crystal	symmetry	theory	result
InGeCrF₆	P3	rVV10	lattice parameter along the a axis 5.702 angstrom; crystallographic density Dx 3.985 g/cm3; mean nearest-neighbour (NN) spacing 2.012 angstrom
Hf2N2S	I4/mmm	DFT (r2SCAN)	lattice parameter along the a axis 3.977 angstrom; c 12.64 angstrom; crystallographic density Dx 6.928 g/cm3; mean nearest-neighbour (NN) spacing 2.184 angstrom